DFT results

crystal, symmetry, system, theory, result
Mo5B6, Cmmm, on the lattice of Ta5B6, PBE, calculated E_gap 0.00 eV
TiVSi2, Pmm2, -, r²SCAN, heat of formation -0.39 eV atom⁻¹